DFT results

At the r2SCAN+rVV10 level, anatase TiO2 with 1 In for Ti and 1 F for O in 16 formula units (lowest arrangement found, stress-free, space group Pmm2) (remark: not checked against measurements) shows a VBM O fraction of 0.96 and a Ti character of the CBM of 0.98. According to r2SCAN+rVV10, antimony- and nitrogen-doped TiO2 anatase (1 Sb in place of titanium and 1 N in place of oxygen in 16 formula units) (lowest arrangement found, stress-free, space group Pm) (remark: not checked against measurements) has a VBM O fraction of 0.48, a VBM N fraction of 0.40, a VBM Ti fraction of 0.11 and a Ti character of the CBM of 0.98. At the r2SCAN+rVV10 level, CaO in the rock-salt structure with Mg occupying 1 of the 16 Ca sites in the cell (stress-free, space group Im-3m) (remark: not checked against measurements) shows a VBM O fraction of 0.99 and a Ca character of the CBM of 0.97. At the r2SCAN+rVV10 level, BaZrO3 perovskite with 2 Nb on Zr sites and 1 barium vacancy per 8 f.u. (lowest arrangement found, stress-free, space group R-3m) (remark: not checked against measurements) shows a VBM O fraction of 0.99, a Nb character of the CBM of 0.50, a Zr character of the CBM of 0.39 and an O character of the CBM of 0.07. According to r2SCAN+rVV10, Sb-doped rutile TiO2 (4 Sb on Ti sites and 1 Ti vacancy per 12 formula units) (lowest arrangement found, stress-free, space group Pmm2) (remark: not checked against measurements; the rutile cell can't hold a distortion that may lower it) has a VBM O fraction of 0.98, a Ti character of the CBM of 0.73, an O character of the CBM of 0.16 and a Sb character of the CBM of 0.11. According to r2SCAN+rVV10, Ruddlesden-Popper-type Ca5Sn4O13 (stress-free, space group Cmc21) (remark: not checked against measurements) has a VBM O fraction of 0.93, an O character of the CBM of 0.51, a Sn character of the CBM of 0.39 and a Ca character of the CBM of 0.11. At the r2SCAN+rVV10 level, (Mg, Sb) co-doped rutile TiO2 with 4 Mg and 8 Sb on Ti sites in 12 formula units (lowest arrangement found, stress-free, space group P42/mnm) (remark: not checked against measurements) shows a VBM O fraction of 1, an O character of the CBM of 0.50 and a Sb character of the CBM of 0.46. According to r2SCAN+rVV10, TiO2 in the rutile structure with Dy on 1 of the Ti sites and H on 1 of the interstitial sites in 16 formula units (lowest arrangement found, stress-free, space group P1) (remark: not checked against measurements; the rutile cell can't hold a distortion that may lower it; 4f levels left out) has a VBM O fraction of 0.97, a Ti character of the CBM of 0.95 and an O character of the CBM of 0.05. At the r2SCAN+rVV10 level, an anatase TiO2 supercell of 16 formula units with 1 Ti replaced by La and 1 Li added interstitially (lowest arrangement found, stress-free, space group P1) (remark: not checked against measurements) shows a VBM O fraction of 0.96 and a Ti character of the CBM of 0.97. At the r2SCAN+rVV10 level, (V, Li) co-doped rutile TiO2 with 3 V and 1 Li on Ti sites in 16 formula units (lowest arrangement found, stress-free, space group P1) (remark: not checked against measurements) shows a VBM O fraction of 0.97, a V character of the CBM of 0.64, a Ti character of the CBM of 0.22 and an O character of the CBM of 0.14.